Calculated properties

formula, symmetry, theory, bulk modulus [GPa]
La3Re3O11, "Pn-3, cubic", PBEsol, 180